First-principles data

## KSbPo2 [C2/c]
r2SCAN shifted to the HSE06 gap+SOC results
calculated onset above band gap: 0.18 eV
onset of direct absorption at 10 per μm: 1.20 eV
direct absorption at 589 nm: 47 per μm
efficiency of an ideal solar cell 0.5 μm thick by direct absorption: 16.1 %